Calculated properties

Compound & Symmetry & Case & Theory & Remark & Result \\
\hline
MnBr2·2H2O & C2/m, No. 12 & - & r2SCAN+U+rVV10 & - & heat of formation -1.16 eV per atom \\
BaTe2O6 & Cmcm, No. 63 & hole-type charge carriers & r2SCAN + SOC & - & Seebeck coefficient S at T = 900 K and doping concentration 1e+18 cm⁻³ 799 μV K⁻¹; Seebeck coefficient S at T = 900 K and doping concentration 1e+19 cm⁻³ 601 μV K⁻¹; Seebeck coefficient S at T = 900 K and doping concentration 1e+20 cm⁻³ 403 μV K⁻¹; Seebeck coefficient S at T = 900 K and doping concentration 1e+21 cm⁻³ 206 μV K⁻¹ \\
SrCa5Se6 & C2/m, No. 12 & hole-type charge carriers & HSE06 + SOC & - & Seebeck coefficient S at room temperature and doping concentration 1e+18 cm⁻³ 482 μV K⁻¹; Seebeck coefficient S at room temperature and doping concentration 1e+19 cm⁻³ 287 μV K⁻¹; Seebeck coefficient S at room temperature and doping concentration 1e+20 cm⁻³ 116 μV K⁻¹; Seebeck coefficient S at room temperature and doping concentration 1e+21 cm⁻³ 32 μV K⁻¹ \\
CdGa4P4S & R3m, No. 160 & - & r²SCAN & - & ωLO,max 390 1/cm \\
AlGeTe & R-3m, No. 166 & - & HSE06 + SOC & - & intrinsic electron or hole concentration at 600 K 1.3e+14 cm^-3; intrinsic electron or hole concentration at 900 K 1.8e+16 cm^-3 \\
Bi2MgHfO6 & R3 & - & r²SCAN & - & maximum longitudinal piezoelectric stress coefficient 4.94 C/m2; maximum longitudinal piezoelectric strain constant 115 pC/N; highest piezoelectric d constant for shear deformation 221 pC/N; abs(dh) 32.9 pC/N; maximum g33 over all directions 130 mV m/N; max. coupling kt² 42.3 % \\
GaAlTeO6 & P4_2nm, No. 102 & - & r²SCAN & signs depend on the cell's orientation & piezoelectric strain coefficient d15 0.2 pC/N; piezoelectric strain coefficient d31 0.0 pC/N; piezoelectric strain coefficient d33 0.0 pC/N \\
MgCd2S3 & Imm2, No. 44 & - & r²SCAN & - & vibrational frequency with the highest IR intensity 240 1/cm; highest infrared intensity among the vibrational modes 366 km/mol; summed IR intensity ΣI_IR 1857 km/mol; ωLO,max 376 1/cm \\